We ran r2SCAN+rVV10 on Rb2LiSbCl6 (space group Fm-3m) and found that its atomic volume is 27.2 Å³ per atom.